Crystal  Case  Functional  Remark  ¹⁷O NMR quadrupolar coupling parameter C_Q [MHz]
melt-quenched amorphous InGaZnO₄ (quench rate 270 K/ps)  O atom (bonded to 1 In and 2 Zn; to 1 In, 1 Ga and 2 Zn without the defect; 2.90 Å from the defect) at an O vacancy (charge 0; the missing O was bonded to 1 In, 1 Ga and 1 Zn; nearest metals Ga at 1.6 Å, In at 2.4 Å, Zn at 2.5 Å, Zn at 2.8 Å and In at 3.0 Å)  LAK on r2SCAN geometries  such values missed their lab check; a learned potential made the glass; it may ionize in a larger cell  3.71